| Crystal | Symmetry | System | measured | Functional | Result |
|---|---|---|---|---|---|
| zinc nitride | Fmmm, #69 | uniaxial [001] strain of -3.6% | - | r2SCAN+D4 | near-Fermi-level density of states (DOS, window half-width ≈ 0.2 eV) 0.049 states/eV per atom |
| Mn3CoFe6Ni6 | I4mm, #107 | uniaxial [001] strain of +1.5% | - | r2SCAN | near-Fermi-level density of states (DOS, window half-width ≈ 0.4 eV) 0.657 states/eV per atom; electron spin polarization in an energy window around EF -48.91 %; max. atomic spin moment ms 3.611 μB; energy relative to the unstrained structure 1.314 meV atom⁻¹; uniaxial stress (+ tensile, − compressive) 2.535 GPa |
| C4H4AlI3N2 | P-1, #2 | - | - | optPBE-vdW | calculated minimum vertical band gap 2.047 eV |
| V3NbAl2N2 | P3m1, #156 | - | - | PBEsol | near-Fermi-level density of states (DOS, window half-width ≈ 0.2 eV) 0.608 states/eV per atom |
| mercury sulfide | R3m, #160 | at the lattice parameters of CdS | unstrained HgS (cinnabar, P3121): longitudinal speed of sound = 2.4 km/s, transverse speed of sound = 1.27 km/s; unstrained HgS (phase not stated): Debye temperature = 152 K (calorimetric, extrapolated to 0 K) | PET-OMat-S (machine-learned potential) | elastic constant C44 14.78 GPa; Poisson's ratio (Hill) 0.367; polycrystalline longitudinal sound velocity 3.292 km/s; polycrystalline transverse sound velocity 1.509 km/s; θD from the mean sound velocity 170.5 K |
| U2Cu4Sb5 | I4/mmm, #139 | - | - | r2SCAN+SOC | near-Fermi-level density of states (DOS, window half-width ≈ 0.4 eV) 0.605 states/eV per atom; max. atomic spin moment ms 2.226 μB; maximum magnitude of the site-projected orbital moment 1.809 μB |
| AgCu2AlTe4 | I-42m, #121 | - | - | HSE06 | atomic volume 27.8 Å^3/atom |
| Mg2Ge2P3As | Pm, #6 | uniaxial [001] strain of -2% | - | SevenNet-0 (machine-learned potential) | atomic volume 23.4 Å^3/atom |
| CaRhIn | Pnma, #62 | - | - | MACE-MPA-0 (machine-learned potential) | modulus of rigidity (Hill average) 24.16 GPa; aggregate Young's modulus Y (VRH) 64.41 GPa; Poisson's ratio (Hill) 0.333; polycrystalline longitudinal sound velocity 3.896 km/s; polycrystalline transverse sound velocity 1.949 km/s; θD from the mean sound velocity 230.8 K |
| TaNbC2 | P-6m2, #187 | under 10 GPa pressure | - | MS0 | near-Fermi-level density of states (DOS, window half-width ≈ 0.2 eV) 0.367 states/eV per atom; average vF 4.731 10⁵ m/s |
| Ir4In3Pb3 | P2/m, #10 | - | - | LDA | atomic volume 20.3 Å^3/atom |
| LaLiCu2Ni2 | P-3m1, #164 | (10-10)-plane biaxial strain: -1% | - | PBEsol | atomic volume 15.0 Å^3/atom |